| compound | symmetry | system | method | remark | total spin magnetic moment of the cell [μB] | highest spin moment of any atom [μB] |
|---|---|---|---|---|---|---|
| nickel(II) oxide | #166 | Nb-on-Ni substitution, 1 of 26 replaced | r²SCAN | doubtful: the cell isn't fully relaxed | 0.275 | 1.592 |
| wolframite-type InVO4 | P2/c | Cd substituting for V, 1 in 4 | TASK | - | 3 | 0.470 |